reaction Ti(CH3CH(CH3)O)4* → Ti(CH3CH(CH3)O)3* + CH3CH(CH3)O* on Si-terminated C54-TiSi2(111) precovered with 2.8 CH3CH(CH3)O per nm², supercell area of 1.82 nm² by rev-vdW-DF2 (remark: this method missed its lab check on clean surfaces' barriers; the surface itself rearranges; the search may have missed a lower arrangement of the layer; it binds differently on the clean surface) => transition-state destabilisation relative to the clean surface, both energies referenced to the gas (positive = less stable) 0.93 eV
surface-hydroxylated α-Al2O3(0001) with bridge-bonded OH at an areal density of 15.3 nm⁻², band of the symmetric C-H stretch of CH2 bonded to two C (one mode per cell) at the reacting site after the step Ru(chd)(CO)3 → Ru(chd)(CO)2* + CO (chd = 1,3-cyclohexadiene), 1.4 nm² surface cell by r2SCAN+rVV10 (remark: not checked against measurements; the product may have lower forms) => per-cell infrared absorption intensity for light polarized normal to the surface 50 km/mol
antipolar o-Hf0.5Zr0.5O2 (Pbca) with 3.12% Ba cation substitution compensated by 1.56% vacancies on the O sublattice, in-plane cell vectors of the polar phase's (111) plane scaled by +3% biaxial strain, own orientation of lowest energy, one special quasi-random Zr16Hf15BaO63 cell by GGA-PBEsol (remark: not checked against measurements) => ΔE vs. polar Pca21 film 2.4 meV per formula unit
(Sr, Zr)-codoped w-AlN with Sr on 12.5% and Zr on 12.5% of cation sites, zero stress, single Al36Sr6Zr6N48 SQS, homogeneous polarization switching via the nonpolar h-BN-like phase by HSE06 on r2SCAN+rVV10 geometries (remark: not checked against measurements) => polarisation switching barrier 203.7 meV per formula unit
hafnon (HfSiO4), Ti_Hf center, charge -2, spin 1, about Cs symmetry, nucleus: Si with 4 O at 1.60 to 1.64 Å, 3.66 Å from the atom with the most spin, mean of 2 alike by PBEsol on HSE06 geometries (remark: the isotropic part lacks core polarization) => ²⁹Si a_iso -1.75 MHz, ²⁹Si anisotropic HFCC A_aniso (A∥ = A_iso + 2A_aniso) 0.32 MHz
gas-phase ion-pair formation e⁻ + AlBr3(PMe3) → AlBr2(PMe3)⁺ + Br⁻ + e⁻ by CCSD(T)//ωB97X-D3(BJ) (remark: not checked against measurements) => reaction threshold energy from thermochemistry at 0 K 6.90 eV
first intermediate in the wet etching of silicon nitride by H2PO4⁻(aq), modeled as Si-N bond breaking in the Si(NH2)2F-N(SiH3)2 cluster, 3 further explicit waters, etchant at 1 mol/L, associative path; at this point: adduct by B3LYP-D4/C-PCM => interatomic distance r(Si-N) for the bond to the departing group 1.747 angstrom, new Si–O bond length 1.764 angstrom, angle θ between the newly formed bond and the bond to the leaving group (LG) 91 degrees
NH2/H-terminated GaN(10-10) (one NH2 on each top-layer Ga, one H on each top-layer N), surface Ga atom (bonded to 3 N, and to S of the adsorbate; 1.8 Å below the adsorbate-free surface's top heavy atom) beside the adsorbed product of the step NH2* + H2S → SH* + NH3, adsorbed at an areal density of 1.01/nm² by r2SCAN on r2SCAN+rVV10 geometries (remark: the product may have lower forms) => ground-state Bader charge of Ga 1.53 e, Bader charge on core-ionised Ga, counting the hole's positive charge 1.81 e